Computed values

Compound; Symmetry; System; Method; Remark; Energy of substitution [eV]
silver carbonate (Ag₂CO₃); No. 174; silicon dopant on a carbon site (Si_{C}) (site 1 of 3), site fraction 1/6; r2SCAN meta-GGA; doubtful; -2.1
Ti2Sn; P63/mmc; Zn substituting for Sn, 1 in 12; HSE06 hybrid DFT; doubtful; 0.8
CsNaSe; No. 129; mercury dopant on a sodium site (Hg_{Na}), site fraction 1/8; PET-OMat-S (machine-learned potential); -; 1.7
B₄PAs₂Sb; No. 8; tellurium dopant on an arsenic site (Te_{As}) (site 1 of 2), site fraction 1/12; PET-OMAD-S (machine-learned potential); -; 1.5